First-principles data

Calculations on MgZr3N4 in Pm-3m (wavelength: 633, thickness: 10) with r²SCAN, from the optical spectrum yield a plasma energy of the free electrons of 6.32 eV.